PrCu2Ge2 (I4/mmm), (100) surface, 4.1 Å film | PBEsol+U | magnetization M 0.4 Bohr magnetons per atom
Ga₅CuCo₄ (P4/mmm) | r2SCAN meta-GGA | magnetization M 0.2 Bohr magnetons per atom
(1 1 0)-oriented Al₄Co₅W surface (P4/mmm), 3.9 Å film | GGA-PBEsol | magnetization M 0.3 Bohr magnetons per atom
MnNiF6 (R-3), (11-20) surface, 4.9 Å film | GGA-PBEsol | magnetization M 0.6 Bohr magnetons per atom
MnBSi (P21/m), (010) surface, 5.7 Å film | mBEEF (remark: doubtful) | magnetization M 0.3 Bohr magnetons per atom
FeAgAsO₄ (I4̄) | GGA-PBEsol | magnetization M 0.6 Bohr magnetons per atom
FeAu4Zn3 (P4/mmm) | r2SCAN meta-GGA | magnetization M 0.4 Bohr magnetons per atom
Tb₂O₂Te (I4/mmm) | HSE03 | magnetization M 2.4 Bohr magnetons per atom
Mn2Co4ZnIn (P4/mmm) | HSE03 | magnetization M 1.7 Bohr magnetons per atom
(0 0 1)-oriented CrHf₂N₃ surface (I4/mmm), 6.6 Å film | r²SCAN+rVV10 | magnetization M 0.5 Bohr magnetons per atom
(1 0 0)-oriented IrFe₇ surface (I4/mmm), 10.1 Å film | r²SCAN+rVV10 | magnetization M 2.6 Bohr magnetons per atom
CoSeBr (Pmmn), 2D sheet, 2 layers | r²SCAN+rVV10 | magnetization M 0.0 Bohr magnetons per atom